DFT results

1. tetragonal HfLi<sub>2</sub>Zn<sub>3</sub> in P4/mmm, tetragonal: LDA average volume per atom 13.9 Å3/atom
2. tetragonal GaIr<sub>3</sub> in I4/mcm, tetragonal: r²SCAN (remark: without LO-TO splitting) highest phonon wavenumber at q = 0 (without LO–TO splitting) 276 cm⁻¹